Simulation summary

| compound | symmetry | case | method | result |
|---|---|---|---|---|
| GaCo₆Mn₅ | No. 65 | (132) slab | DFT (r2SCAN) | specific surface energy 2.31 J m-2 |
| wurtsalt ZrZnN₂ | No. 156 | - | r²SCAN+rVV10 | D_calc 6.29 g cm⁻³; energy relative to competing phases -53 meV per atom; cohesive energy (E_coh) 5.49 eV/atom |
| Hf2Pt | I4/mmm | - | r²SCAN, from the Fermi surface | average unscreened plasma frequency 5.32 eV |
| NiAs-type aluminum phosphide | No. 194 | - | hybrid DFT (HSE06) | magnetization M 0.00 μ_B/atom |